First-principles data

r²SCAN predicts that In substituting for Sn in SrLa2SnO6 in P21/c (1 in 4) has a calculated largest gap near EF of 2.535 eV and a calculated gap between the highest occupied and lowest unoccupied levels of 0.000 eV.